Within r²SCAN, WMn2Ni9 [P4/mmm] is found to have a shear modulus μ of 106 GPa, a modulus of elasticity in tension of 272 GPa, a ν of 0.28, a density ρ of 10 g/cm3, a bulk modulus of 208 GPa and a universal elastic anisotropy index of 0.78.
As measured, VO(SO4) (P4/n) has a density of 3.36 g/cm³ (α, powder, X-ray density). Within r2SCAN+U+rVV10, α-VO(SO₄) is found to have a shear modulus μ of 57.2 GPa, a modulus of elasticity in tension of 131 GPa, a ν of 0.15, a density ρ of 3.52 g/cm3, a bulk modulus of 52.7 GPa and a universal elastic anisotropy index of 1.9.